At the DD-PBE0 level, substitutional N on the O site in amorphous In-Ga-O (In:Ga = 2:1) (at an O site with original bond lengths of 1.92 and 1.94 Å (Ga–O) and 2.06 Å (In–O)) (remark: a learned potential made the glass; not checked against measurements, and a related check on crystals missed; one site in one model) shows a ΔE_rxn of O vacancy filling (½N2 reference, charge 0 → -1, EF = EC, negative when favored) of 0.95 eV and a ΔE_rxn of O vacancy filling (½N2 reference, charge +2 → -1, EF = EC, negative when favored) of 1.25 eV.